## Ga3N2Sb (R3)
optB88-vdW results
remark: doubtful: it includes the strain energy of another functional's geometry
energy of formation: 0.00 eV per atom

## CaAuGa3 (I4mm)
vdW-DF3-opt2 results
energy of formation: -0.52 eV per atom

## Sn2HgSeTe2 (Imm2)
PBEsol results
energy of formation: -0.24 eV per atom

## Mo4RhPt (F-43m)
HSE06 results
remark: doubtful: it includes the strain energy of another functional's geometry
energy of formation: 0.17 eV per atom